DFT results

Crystal  Symmetry  Method  Remark  Calculated smallest direct band-gap energy Eg,dir [eV]
tetragonal Ni₂KRb₂F₇  I4/mmm, tetragonal  DFT-HSE06  -  6.29
triclinic C₉H₁₀NO₉Sm  P-1, triclinic  DFT-HSE06  4f levels left out  3.75